Computed values

a mean-field microkinetic model on optB88-vdW//rev-vdW-DF2 (worse than guessing on published processes) gives Mo thermal ALD on Mo(110) with a CpMoH(CO)3–CH₃CH₂I–H₂ dosing sequence (doses: 10 Pa for 2 s then 100 Pa for 10 s then 100 Pa for 10 s, with 5 s purges) (remark: this model missed its lab check; the model has no sink for the precursor's carbon, so any that stays limits growth; no growth of Mo, with solid C favoured; that may be false, as this functional puts deposition too far uphill; not yet steady) a net GPC (Mo, 100 °C) of 0.00 atoms/nm².